K₄Fe₄(PO₄)₅ in Cc
functional: HSE
calculated electronic band gap: 1.20 eV

Hf₃InP in Cmcm
functional: r²SCAN
optical absorption per unit volume of a small spherical particle in water between 400 and 700 nm: 16 μm²/μm³
optical absorption per unit volume of a small spherical particle in water between 700 and 1350 nm: 6.0 μm²/μm³

Zr₆Ru₇Ga₁₆ in Fm-3m, Mössbauer hyperfine parameters of 99Ru
functional: r²SCAN
mean isomer shift δ with respect to metallic ruthenium: -0.38 mm/s

CaCd₅O₆ in C2/m
functional: r²SCAN
distance to the convex hull: 0.0 meV per atom
cohesive energy (E_coh): 3.63 eV atom⁻¹
calculated density: 7.36 g/cm³

Li₆AtBr₅ in C2/m
functional: HSE
calculated electronic band gap: 4.95 eV

BaIr2GaAs in I4mm
functional: r²SCAN
ħω_p (intraband, unscreened): 3.01 eV
minimum principal-axis bare plasma energy ħω_p,min: 2.58 eV
lowest volume plasmon energy E_p: 6.98 eV
solar absorptivity of the opaque material: 53 %
daylight transmittance of a 10 nm film: 32 %
hyperbolic bandwidth: 0.00 eV

Rb2Cu2MnTe4 in C2/m
functional: r²SCAN+rVV10
volume: 29.6 Å³/atom

C16H22F4I2N2 in P-1
functional: r²SCAN+rVV10
conduction-band effective mass along the [1−10] axis: 1.1 m₀
effective mass of electrons at an angle of 8° to [110]: 3.4 m₀

CaLa₂NiPt₈ in R-3m
functional: r²SCAN
number of 5d electrons per platinum atom in filled states: 9.0
centre of gravity of the occupied Pt 5d states with respect to the Fermi energy: -3.30 eV

NbPtCu in P-6m2
functional: r²SCAN
stiffness coefficient c11: 363 GPa
stiffness coefficient c12: 216 GPa
stiffness coefficient c13: 106 GPa
stiffness coefficient c33: 437 GPa
stiffness coefficient c44: 49.4 GPa

LaTaON₂ in Fmmm
functional: r²SCAN
c-axis electron effective mass: 0.22 m₀
electron effective mass along [100]: 0.47 m₀
conduction-band effective mass along b: 0.99 m₀

C₁₁H₁₁CaNO₇ in P-1
functional: r²SCAN+rVV10
zz component of the Ca electric-field-gradient tensor in its principal axis system: 1.44 ×10²¹ V/m²
Ca quadrupolar asymmetry parameter η_Q: 0.58
magnitude of the Ca quadrupole coupling constant: 1.42 MHz
max. NQR freq. (Ca): 0.293 MHz
zz component of the N electric-field-gradient tensor in its principal axis system: -7.12 ×10²¹ V/m²
N quadrupolar asymmetry parameter η_Q: 0.10